DFT results

1. MgZnO2 (R-3m), +0.75% biaxial strain in the (0001) plane: rigid-ion Morse (force field) volume 9.4 A^3/atom